Calculations on Cs4AuCuAs2 (C2/m) with EV93 yield a mean electronic relative permittivity of 6.451 and a long-wavelength refractive index (mean over directions) of 2.540.